Simulation summary

GaAl2As3 (Pbca)
functional: r²SCAN+rVV10
heat of formation: -0.5 eV per atom

CsPa3O2N4 (No. 14)
functional: r²SCAN+rVV10
heat of formation: -2.4 eV per atom

ScGaS3 (Cmc21)
functional: r²SCAN
heat of formation: -1.5 eV per atom

MnFeGe (P-62m)
functional: r²SCAN
heat of formation: -0.1 eV per atom